Simulation summary

DFT (r2SCAN) run on B9BaNaO15 (No. 161) finished: E(VB) − E(VB−1) = 0.00 eV
DFT (r2SCAN) run on Y2ScRu (Imm2) finished: number of interstitial electrons per formula unit = 0.04